Simulation summary

## a-SiO<sub>2</sub> with an OH site density of 4.1 sites/nm², reaction O-H* + RuCpEt(CO)2 → O-Ru(C5H5)(CO)2* + C2H6 (RuCpEt(CO)2 = dicarbonyl(cyclopentadienyl)(ethyl)ruthenium) at a full inhibitor layer of (dimethylamino)trimethylsilane (bound by SiMe3(NMe2) + H* → SiC3H9* + C2H7N; 2.8 per nm²), cell footprint 1.45 nm², gas pressure set to 10 Pa
transition-state theory on optB88-vdW//r²SCAN+rVV10 results
remark: not checked against measurements; from a constrained structure, not a true saddle; one patch of a glass that a learned potential made; the final products' energy is unknown; the slab has a lower form; with estimated vibrations
log10 of the net rate per site in s⁻¹ at 150 °C, for this reaction in the absence of competing ones: -37.0
log10 of the net rate per site in s⁻¹ at 250 °C, for this reaction in the absence of competing ones: -30.2
log10 of the net rate per site in s⁻¹ at 350 °C, for this reaction in the absence of competing ones: -25.5

## clean (110) facet of W, reaction Hf(NMe2)4 → C8H23HfN4* + H* (by C-H scission; Hf(NMe2)4 = tetrakis(dimethylamido)hafnium) at a full inhibitor layer of methanethiol (bound by MeSH → CH3S* + ½ H2; 8.1 per nm²), cell footprint 1.48 nm², gas pressure set to 10 Pa
transition-state theory on rev-vdW-DF2//r²SCAN+rVV10 results
remark: not checked against measurements; a product has no bond to the surface, and might desorb; with estimated vibrations
log10 of the net rate per site in s⁻¹ at 150 °C, for this reaction in the absence of competing ones: -39.7
log10 of the net rate per site in s⁻¹ at 250 °C, for this reaction in the absence of competing ones: -33.4
log10 of the net rate per site in s⁻¹ at 350 °C, for this reaction in the absence of competing ones: -29.1

## bare TiN(100) slab, reaction Ru(EtCp)(dmpd) → Ru(EtCp)* + dmpd* (Ru(EtCp)(dmpd) = (2,4-dimethylpentadienyl)(ethylcyclopentadienyl)ruthenium) at a full inhibitor layer of 3-hexyne (bound by hexyne → C6H9* + ½ H2; 2.8 per nm²), cell footprint 1.78 nm², gas pressure set to 10 Pa
transition-state theory on rev-vdW-DF2//r²SCAN+rVV10 results
remark: not checked against measurements; from a constrained structure, not a true saddle; the final products' energy is unknown; with estimated vibrations
log10 of the net rate per site in s⁻¹ at 150 °C, for this reaction in the absence of competing ones: -58.4
log10 of the net rate per site in s⁻¹ at 250 °C, for this reaction in the absence of competing ones: -47.5
log10 of the net rate per site in s⁻¹ at 350 °C, for this reaction in the absence of competing ones: -40.1

## bare Mo(110), reaction MoCl5 → MoCl5* (between the inhibitors) at a full inhibitor layer of butanal (bound by butanal → C4H7O* + ½ H2; 5.9 per nm²), less one molecule per cell,, 1.54 nm² cell, gas at 10 Pa
transition-state theory on rev-vdW-DF2//r²SCAN+rVV10 results
remark: not checked against measurements; each molecule is taken to wait as the bound ion; from a constrained structure, not a true saddle; other bonds change too; the adsorbed precursor is ionized, so this holds only at about one per cell; the inhibitors move aside, over an unknown barrier; the product can fall back, so it assumes a further step that takes 1 s; the top may be a constrained point on the way into the layer; with estimated vibrations
log10 of the net rate per site in s⁻¹ at 250 °C, for this reaction in the absence of competing ones: -3.7
log10 of the net rate per site in s⁻¹ at 400 °C, for this reaction in the absence of competing ones: -6.0
log10 of the net rate per site in s⁻¹ at 550 °C, for this reaction in the absence of competing ones: -7.5

## amorphous Si3N4 with 4.3 NH2 and 4.3 NH per nm², reaction [C2H3O2]* + Hf(NMe2)4 → NMe2* + [C2H3O2]Hf(NMe2)3 (Hf(NMe2)4 = tetrakis(dimethylamido)hafnium) at a full inhibitor layer of acetic acid (bound by AcOH + NH2* → C2H3O2* + NH3; 4.3 per nm²), 1.16 nm² cell, gas at 10 Pa
transition-state theory on rev-vdW-DF2//r²SCAN+rVV10 results
remark: not checked against measurements; an unconfirmed saddle; its edge-sharing tetrahedra may be unusually reactive; one patch of a glass that a learned potential made; the slab has a lower form; with estimated vibrations
log10 of the net rate per site in s⁻¹ at 150 °C, for this reaction in the absence of competing ones: -20.0
log10 of the net rate per site in s⁻¹ at 250 °C, for this reaction in the absence of competing ones: -17.4
log10 of the net rate per site in s⁻¹ at 350 °C, for this reaction in the absence of competing ones: -15.6

## clean (0001) facet of Ru, reaction Ru(chd)(CO)3 → C9H7O3Ru* + H* (by C-H scission; Ru(chd)(CO)3 = tricarbonyl(1,3-cyclohexadiene)ruthenium) at a full inhibitor layer of butylphosphonic acid (bound by BuPO3H2 → PC4H10O3* + ½ H2; 5.7 per nm²), cell footprint 1.57 nm², gas pressure set to 10 Pa
transition-state theory on optB88-vdW//r²SCAN+rVV10 results
remark: not checked against measurements; a surface atom is drawn up, over an unknown barrier; from a constrained structure, not a true saddle; the final products' energy is unknown; the reference layer relaxed to a lower form; with estimated vibrations
log10 of the net rate per site in s⁻¹ at 150 °C, for this reaction in the absence of competing ones: -72.8
log10 of the net rate per site in s⁻¹ at 250 °C, for this reaction in the absence of competing ones: -59.7
log10 of the net rate per site in s⁻¹ at 350 °C, for this reaction in the absence of competing ones: -50.7

## a-HfO<sub>2</sub> with an OH site density of 6.7 sites/nm², reaction O-H* + MoOF4 → O-MoF4(OH)*, cell footprint 1.19 nm², gas pressure set to 10 Pa
transition-state theory on r²SCAN+rVV10 results
remark: this method missed its lab check on sticking probabilities; a higher saddle may lie on the way; includes a rearrangement of the surface; one patch of a glass that a learned potential made; other bonds change too; the adsorbed molecule has a nearly broken bond; the product can fall back, so it assumes a further step that takes 1 s; the saddle may be that of another motion; with estimated vibrations
log10 of the net rate per site in s⁻¹ at 150 °C, for this reaction in the absence of competing ones: -15.5
log10 of the net rate per site in s⁻¹ at 250 °C, for this reaction in the absence of competing ones: -12.6
log10 of the net rate per site in s⁻¹ at 350 °C, for this reaction in the absence of competing ones: -10.7
log10 of the net rate per site in s⁻¹ at 450 °C, for this reaction in the absence of competing ones: -9.3

## a-Al<sub>2</sub>O<sub>3</sub> with an OH site density of 7.2 sites/nm², reaction O-H* + InCp → O-In* + CpH (InCp = (cyclopentadienyl)indium), cell footprint 1.11 nm², gas pressure set to 10 Pa
transition-state theory on optB88-vdW//r²SCAN+rVV10 results
remark: r2SCAN+rVV10 missed its lab check on sticking probabilities; one patch of a glass that a learned potential made; the adsorbed molecule has a nearly broken bond; the slab has a lower form
log10 of the net rate per site in s⁻¹ at 150 °C, for this reaction in the absence of competing ones: 4.0
log10 of the net rate per site in s⁻¹ at 250 °C, for this reaction in the absence of competing ones: 3.5
log10 of the net rate per site in s⁻¹ at 350 °C, for this reaction in the absence of competing ones: 3.0
log10 of the net rate per site in s⁻¹ at 450 °C, for this reaction in the absence of competing ones: 2.7

## clean (111) facet of Cu, reaction Hf(OtBu)4 → Hf(OtBu)3* + OtBu* (Hf(OtBu)4 = tetrakis(tert-butoxo)hafnium), cell footprint 1.48 nm², gas pressure set to 10 Pa
transition-state theory on rev-vdW-DF2//r²SCAN+rVV10 results
remark: this method missed its lab check on sticking probabilities; crowded by its periodic images; the product can fall back, so it assumes a further step that takes 1 s
log10 of the net rate per site in s⁻¹ at 150 °C, for this reaction in the absence of competing ones: -1.0
log10 of the net rate per site in s⁻¹ at 250 °C, for this reaction in the absence of competing ones: -3.8
log10 of the net rate per site in s⁻¹ at 350 °C, for this reaction in the absence of competing ones: -5.7
log10 of the net rate per site in s⁻¹ at 450 °C, for this reaction in the absence of competing ones: -7.1

## hydroxylated monoclinic ZrO<sub>2</sub>(-111) with 4.5 bridging OH nm⁻², reaction O-H* + HfCl4 → O-HfCl3* + HCl at a full inhibitor layer of bis(dimethylamino)dimethylsilane (bound by SiMe2(NMe2)2 + H* → SiC4H12N* + C2H7N; 2.3 per nm²), less one molecule per cell,, cell footprint 1.33 nm², gas pressure set to 10 Pa
transition-state theory on rev-vdW-DF2//r²SCAN+rVV10 results
remark: not checked against measurements; with estimated vibrations
log10 of the net rate per site in s⁻¹ at 150 °C, for this reaction in the absence of competing ones: 1.2
log10 of the net rate per site in s⁻¹ at 250 °C, for this reaction in the absence of competing ones: 3.3
log10 of the net rate per site in s⁻¹ at 350 °C, for this reaction in the absence of competing ones: 4.0